Within r2SCAN+rVV10, TlAg2AlSe4 (I-4) is found to have a formation energy from the elements of -0.46 eV/atom.

Within r2SCAN+U+rVV10, TlCoCl4 (P-1) is found to have a formation energy from the elements of -0.86 eV/atom.

Sr2AlGe2 (C2/m) was studied in DFT (r2SCAN), where its formation energy from the elements equals -0.55 eV/atom.

PtAuZn2 (Cmmm) was studied in DFT (r2SCAN), where its formation energy from the elements equals -0.41 eV/atom.

Within DFT (r2SCAN), Ti2Pt2Ag (P4/mbm) is found to have a formation energy from the elements of -0.74 eV/atom.

Sc6RhSe2 (P-62m) was studied in DFT (r2SCAN), where its formation energy from the elements equals -0.99 eV/atom.

Within DFT (r2SCAN), Sr3Mg2Zn9 (Immm) is found to have a formation energy from the elements of -0.22 eV/atom.

ScNiRh2 (P4/mmm) was studied in DFT (r2SCAN), where its formation energy from the elements equals -0.55 eV/atom.

Sc2PtZn3 (Fmmm) was studied in DFT (r2SCAN), where its formation energy from the elements equals -0.67 eV/atom.

Within DFT (r2SCAN), Y2Fe3 (Cmce) is found to have a formation energy from the elements of 0.10 eV/atom.

Within DFT (r2SCAN), CaSc2Pt2 (I4/mmm) is found to have a formation energy from the elements of -1.08 eV/atom.

Within r2SCAN+rVV10, Rb3Fe2Se4 (Pnma) is found to have a formation energy from the elements of -1.02 eV/atom.

Within DFT (r2SCAN), YTh2P3 (Immm) is found to have a formation energy from the elements of -1.78 eV/atom.

BiMnCrO6 (P42nm) was studied in r2SCAN+U, where its formation energy from the elements equals -1.64 eV/atom.

Within DFT (r2SCAN), Ca3PdPt6B2 (R-3m) is found to have a formation energy from the elements of -0.89 eV/atom.

BaPdSbO6 (P312) was studied in DFT (r2SCAN), where its formation energy from the elements equals -1.48 eV/atom.